Sn2HgO2Cl2 (space group #12)
functional: DFT (r2SCAN)
electron band mass: 0.63 m_0

Cd3Hg3Se2Te4 (space group #8), +2.4% strain along [010], no Poisson relaxation
functional: DFT (r2SCAN)
energy relative to the unstrained structure: 3.654 meV per atom
uniaxial stress σ (positive in tension): 1.447 GPa

Ge3Se5O (space group #1)
functional: SCAN
remark: doubtful: it includes the strain energy of another functional's geometry
ΔH_mix relative to GeO2 (P3121) and GeSe2 (P3121): 53.98 meV per atom

ZrFeRhGa (space group #216), (001)-plane biaxial strain: +1.5%
functional: HSEsol
remark: without LO-TO splitting
top zone-centre optical mode: 257 cm^-1

Sr3CaSb8 (space group #8)
functional: hybrid DFT (HSE06)
E_form: -0.74 eV per atom

CeCuGe (space group P63/mmc)
functional: DFT (r2SCAN)
E_form: -0.70 eV per atom

PtCl2Br2 (space group #10)
functional: HSE06+D3(BJ)
remark: doubtful
atomic volume: 23.7 Å^3/atom

Ba2MgIn3 (space group #8), at 0.5 GPa
functional: DFT-PBEsol
atomic volume: 31.1 Å^3/atom